DFT results

| compound | space group | functional | theoretical band gap (including any spin-orbit correction) minus the self-trapped hole level depth [eV] |
|---|---|---|---|
| Bi2S4O11 | Cc | derived from HSE06, and from the study of self-trapping (r²SCAN, with the carrier's self-interaction removed), with any spin-orbit correction | 1.19 |